Calculated properties

Within a learned potential, on a structure that it relaxed and DFT didn't, Hf4Sc2Ta3 (space group P63/mcm) (partner: MgO(001)) is found to have a MLIP work of adhesion to MgO(001) (MLIP-relaxed structure, no DFT relaxation) of 0.81 J/m^2, a wetting ratio with the (001) surface of MgO predicted by a machine-learning force field on a geometry optimised by that force field and not by DFT of 0.18 and an interfacial energy with MgO(001) from a machine-learning potential (structure relaxed with the potential, not DFT) of 2.56 J/m^2.